First-principles data

Calculations on Sn4Ge7Si (P3m1, #156) (applied [0001]–[11-20] shear of +2.25%) with GGA-PBEsol yield a strain energy of 1.194 meV/atom and a shear component of the stress tensor of 0.646 GPa. Calculations on In5Sn (C2/m) (+1.5% biaxial strain in the (010) plane) with PET-OMat-S (machine-learned potential) yield a strain energy of 2.217 meV/atom and an average in-plane normal stress (+ tensile, − compressive) of 0.792 GPa. With MACE-MPA-0 (machine-learned potential), we obtain for RuCo (C2/m, #12) ([010] axis strained uniaxially by +2.25%) a strain energy of 5.725 meV/atom and a uniaxial stress (tension positive) of 6.415 GPa. Calculations on Cd2HgSeTe2 (P3m1, #156) (biaxially strained by -0.75% in the (0001) plane) with Stillinger-Weber (force field) yield a strain energy of 0.966 meV/atom and an average in-plane normal stress (+ tensile, − compressive) of -0.645 GPa. Calculations on In2AlSb3 (P3m1) (+2% uniaxial strain along [11-20]) with DFT-LDA yield a strain energy of 2.270 meV/atom and a uniaxial stress (tension positive) of 1.278 GPa. With DFT-LDA, we obtain for B4 ZnO (uniaxially strained by +2.4% along [0001], zero transverse strain) a strain energy of 4.744 meV/atom and a uniaxial stress (tension positive) of 5.606 GPa. Calculations on corundum V2O3 (R-3c, #167) (uniaxially strained by +2.4% along [0001], zero transverse strain) with MACE-MPA-0 (machine-learned potential) (remark: doubtful: it relaxed to a cell whose proportions differ from the given one's by over 8%) yield a strain energy of 4.980 meV/atom and a uniaxial stress (tension positive) of 6.324 GPa. With SevenNet-0 (machine-learned potential), we obtain for spinel MgGa2O4 (Fd-3m) (-1% biaxial strain in the (001) plane) a strain energy of 1.139 meV/atom and an average in-plane normal stress (+ tensile, − compressive) of -1.716 GPa. Calculations on Ba2MnSnO6 (P-3m1, #164) (uniaxially strained by +1% along [0001], zero transverse strain) with MACE-MPA-0 (machine-learned potential) yield a strain energy of 0.937 meV/atom and a uniaxial stress (tension positive) of 1.884 GPa. Calculations on Sr2TiSnO6 (Fm-3m, #225) (biaxially strained by +1% in the (001) plane) with SevenNet-l3i5 (machine-learned potential) yield a strain energy of 2.424 meV/atom and an average in-plane normal stress (+ tensile, − compressive) of 2.915 GPa. With rev-vdW-DF2, we obtain for MoZrSe4 (P-6m2, #187) (+2% (0001) biaxial strain, out-of-plane dimension fixed) a strain energy of 9.540 meV/atom and an average in-plane normal stress (+ tensile, − compressive) of 3.325 GPa. With PBE+D3(BJ), we obtain for SrAl4 (I4/mmm, #139) ([001] axis strained uniaxially by +3%) a strain energy of 6.629 meV/atom and a uniaxial stress (tension positive) of 3.029 GPa. Calculations on wurtzite MgTe (biaxially strained by -3% in the (0001) plane) with MACE-MPA-0+D3(BJ) (machine-learned potential) yield a strain energy of 14.47 meV/atom and an average in-plane normal stress (+ tensile, − compressive) of -2.425 GPa. Calculations on MgBeZn2S4 (R3m) (-1.2% uniaxial strain along [1-100]) with PET-MAD-S 1.6 (machine-learned potential) yield a strain energy of 0.822 meV/atom and a uniaxial stress (tension positive) of -1.102 GPa. With PET-OMat-S (machine-learned potential), we obtain for Sc5AlN6 (C2/m, #12) (+3% (001) biaxial strain, out-of-plane dimension fixed) a strain energy of 29.19 meV/atom and an average in-plane normal stress (+ tensile, − compressive) of 13.25 GPa. Calculations on GeSi2O6 (C222) (-1.5% uniaxial strain along [001]) with GGA-PBEsol yield a strain energy of 0.721 meV/atom and a uniaxial stress (tension positive) of -1.002 GPa. With MEAM (force field), we obtain for CoCu (P-6m2) (+1.6% uniaxial strain along [11-20], other dimensions held) a strain energy of 2.575 meV/atom and a uniaxial stress (tension positive) of 4.349 GPa. Calculations on SnSi5C6 (P3m1) (-4.5% uniaxial strain along [0001]) with r²SCAN+D3(BJ)-ATM yield a strain energy of 38.65 meV/atom and a uniaxial stress (tension positive) of -24.97 GPa. With PET-MAD-S 1.6 (machine-learned potential), we obtain for Ag2CuSn (Pmn21, #31) (-3.6% (001) biaxial strain, out-of-plane dimension fixed) a strain energy of 31.35 meV/atom and an average in-plane normal stress (+ tensile, − compressive) of -8.951 GPa. Calculations on MoCo2Al (Fm-3m, #225) ([001] axis strained uniaxially by +1.5%) with EAM (force field) yield a strain energy of 0.264 meV/atom and a uniaxial stress (tension positive) of 0.385 GPa. With GGA-PBEsol, we obtain for PtNi4Zn5 (C2/m, #12) ([100] axis strained uniaxially by +3%) a strain energy of 4.063 meV/atom and a uniaxial stress (tension positive) of 3.737 GPa. With GGA-PBEsol, we obtain for CdZnSeTe (R3m, #160) ([1-100] axis strained uniaxially by +1.5%) a strain energy of 0.980 meV/atom and a uniaxial stress (tension positive) of 0.834 GPa. With PBE+D3(BJ), we obtain for CuAu-type InGaAs2 (biaxially strained by -1.5% in the (001) plane) a strain energy of 4.058 meV/atom and an average in-plane normal stress (+ tensile, − compressive) of -1.367 GPa. With SevenNet-l3i5 (machine-learned potential), we obtain for BaNiSe2 (R-3m, #166) (biaxially strained by +1% in the (0001) plane) a strain energy of 1.074 meV/atom and an average in-plane normal stress (+ tensile, − compressive) of 0.700 GPa.